DFT results

## AlNi2Si (No. 225)
r²SCAN results
resistivity at 300 K of a square wire 8 nm wide in r2SCAN: 22.3 μΩ cm

## CaRhHgH (P-6m2)
r²SCAN results
resistivity at 300 K of a square wire 8 nm wide in r2SCAN: 18.6 μΩ cm

## CuPt2Li (No. 194)
r²SCAN results
resistivity at 300 K of a square wire 8 nm wide in r2SCAN: 7.7 μΩ cm

## TiGeTe (No. 129)
r²SCAN results
resistivity at 300 K of a square wire 8 nm wide in r2SCAN: 34.5 μΩ cm

## ThSbAs (No. 139)
r²SCAN results
resistivity at 300 K of a square wire 8 nm wide in r2SCAN: 39.4 μΩ cm

## AlRu2Sc4Li (No. 123)
r²SCAN results
resistivity at 300 K of a square wire 8 nm wide in r2SCAN: 19.3 μΩ cm

## AlNiLiSi (No. 216)
r²SCAN results
resistivity at 300 K of a square wire 8 nm wide in r2SCAN: 33.7 μΩ cm

## Nb2Te (No. 129)
r²SCAN results
resistivity at 300 K of a square wire 8 nm wide in r2SCAN: 164.2 μΩ cm

## Y2PSe (No. 166)
r²SCAN results
resistivity at 300 K of a square wire 8 nm wide in r2SCAN: 36.4 μΩ cm
product of density and phonon-limited resistivity at 300 K: 93.0 μΩ cm g/cm³

## BePt2Li (No. 225)
r²SCAN results
resistivity at 300 K of a square wire 8 nm wide in r2SCAN: 14.1 μΩ cm

## Al7Li (No. 123)
r²SCAN results
resistivity at 300 K of a square wire 8 nm wide in r2SCAN: 7.0 μΩ cm

## Sn3NiSr (No. 107)
r²SCAN results
resistivity at 300 K of a square wire 8 nm wide in r2SCAN: 40.7 μΩ cm

## LiNi2Sn2 (P-6m2)
r²SCAN results
resistivity at 300 K of a square wire 8 nm wide in r2SCAN: 17.2 μΩ cm

## BaCo2Al9 (P6/mmm)
r²SCAN results
resistivity at 300 K of a square wire 8 nm wide in r2SCAN: 25.2 μΩ cm

## InZnRh2 (No. 225)
r²SCAN results
resistivity at 300 K of a square wire 8 nm wide in r2SCAN: 21.8 μΩ cm

## RuSrPF (No. 129)
r²SCAN results
resistivity at 300 K of a square wire 8 nm wide in r2SCAN: 35.3 μΩ cm

## Zr2CO (No. 166)
r²SCAN results
resistivity at 300 K of a square wire 8 nm wide in r2SCAN: 23.4 μΩ cm

## ThLaP2 (No. 123)
r²SCAN results
resistivity at 300 K of a square wire 8 nm wide in r2SCAN: 31.4 μΩ cm

## Li2PdH2 (I4/mmm)
r²SCAN results
resistivity at 300 K of a square wire 8 nm wide in r2SCAN: 26.5 μΩ cm

## L10 ZnPt
r²SCAN results
resistivity at 300 K of a square wire 8 nm wide in r2SCAN: 12.5 μΩ cm

## Heusler AlHfNi2 (No. 225)
r²SCAN results
resistivity at 300 K of a square wire 8 nm wide in r2SCAN: 42.5 μΩ cm

## Co2LaB2 (No. 139)
r²SCAN results
resistivity at 300 K of a square wire 8 nm wide in r2SCAN: 31.6 μΩ cm

## ReW2Hf3Ge3 (No. 38)
r²SCAN results
resistivity at 300 K of a square wire 8 nm wide in r2SCAN: 97.6 μΩ cm

## NiSrSi3 (No. 107)
r²SCAN results
resistivity at 300 K of a square wire 8 nm wide in r2SCAN: 29.3 μΩ cm

## Ru2VGa (Fm-3m)
r²SCAN results
resistivity at 300 K of a square wire 8 nm wide in r2SCAN: 70.7 μΩ cm

## Sn2Hf4B2C (No. 166)
r²SCAN results
resistivity at 300 K of a square wire 8 nm wide in r2SCAN: 27.4 μΩ cm

## IrPtBa2N2 (No. 47)
r²SCAN results
resistivity at 300 K of a square wire 8 nm wide in r2SCAN: 5.7 μΩ cm

## BeV5B3P3 (No. 156)
r²SCAN results
resistivity at 300 K of a square wire 8 nm wide in r2SCAN: 43.5 μΩ cm

## CdAu2 (No. 71)
r²SCAN results
resistivity at 300 K of a square wire 8 nm wide in r2SCAN: 15.3 μΩ cm

## Ba2Na3N (No. 164)
r²SCAN results
resistivity at 300 K of a square wire 8 nm wide in r2SCAN: 28.4 μΩ cm

## PdSrSi (No. 198)
r²SCAN results
resistivity at 300 K of a square wire 8 nm wide in r2SCAN: 67.7 μΩ cm

## Sn2CuLi2 (No. 141)
r²SCAN results
resistivity at 300 K of a square wire 8 nm wide in r2SCAN: 28.9 μΩ cm